formula & system & theory & mean Be–O distance (defect Be to 3 O neighbours) [Å] \\
\hline
sapphire (Al$_{2}$O$_{3}$) & Be on the Al site (BeAl), +1 charge state, C1 symmetry, close to C3 & HSE06 at r²SCAN's lattice & 1.589 \\